compound & system & method & remark & net Mo GPC at 100 °C [atoms/nm²] & net Mo GPC at 200 °C [atoms/nm²] & net Mo GPC at 300 °C [atoms/nm²] & net Mo GPC at 400 °C [atoms/nm²] \\
\hline
thermal ALD Mo on Mo(110), pulse sequence Mo(PF3)6 → 1,3-cyclohexadiene & doses: 10 Pa for 2 s then 100 Pa for 10 s, with 5 s purges, chd: 1,3-cyclohexadiene & a mean-field microkinetic model on optB88-vdW//rev-vdW-DF2 (worse than guessing on published processes) & this model missed its lab check; no growth of Mo, with solid C favoured; that may be false, as this functional puts deposition too far uphill & 0.00 & 0.00 & 0.00 & 0.00 \\